{"compound": "shorted Hf0.5Zr0.5O2-based FeCAP (Pca21 phase, (001) orientation) with CoSi2(001) electrodes terminated by silicon", "system": "8 cation planes thick, ordered alloy, fluorite-type CoSi2 strained to fit the film, abrupt single-domain model, polarization counted from cubic fluorite, with 1/2 O removed and 1/2 N added for each outermost cation at its top interface, polarized toward the top interface", "method": "RPBE on r2SCAN+rVV10 geometries", "remark": "not checked against measurements; the electrode is strained by up to 5.1%", "top-interface CBO shift from the stoichiometric-interface value [eV]": 0.49}
{"compound": "IrO2/o-Hf0.5Zr0.5O2/IrO2 stack in short circuit ((001)-oriented Pca2_1 film, O-terminated (100) electrodes)", "system": "8 cation planes thick, ordered alloy, rutile IrO2 strained to fit the film, abrupt single-domain model, polarization counted from cubic fluorite, with 1 O removed for each outermost cation at its top interface, polarized away from the top interface", "method": "TASK on r2SCAN+rVV10 geometries", "remark": "not checked against measurements; an electrode reconstructed; the reference film became distorted at an interface", "top-interface CBO shift from the stoichiometric-interface value [eV]": -1.37}
{"compound": "ferroelectric o-phase (Pca21) HfO2 (001) layer between two grounded W (110) contacts", "system": "8 cation planes thick, bcc W strained to fit the film, abrupt single-domain model, polarization counted from cubic fluorite, with 1/2 O removed for each outermost cation at its top interface, polarized toward the top interface", "method": "TASK on r2SCAN+rVV10 geometries", "remark": "not checked against measurements", "top-interface CBO shift from the stoichiometric-interface value [eV]": -0.97}
{"compound": "TiN/o-Hf0.5Zr0.5O2/TiN stack in short circuit ((001)-oriented Pca2_1 film, Ti-terminated (111) electrodes)", "system": "8 cation planes thick, ordered alloy, rock-salt TiN strained to fit the film, abrupt single-domain model, polarization counted from cubic fluorite, with Ti in place of all the outermost cations at its top interface, polarized away from the top interface", "method": "RPBE on r2SCAN+rVV10 geometries", "remark": "not checked against measurements; the film became distorted at an interface; the reference film became distorted at an interface", "top-interface CBO shift from the stoichiometric-interface value [eV]": 0.35}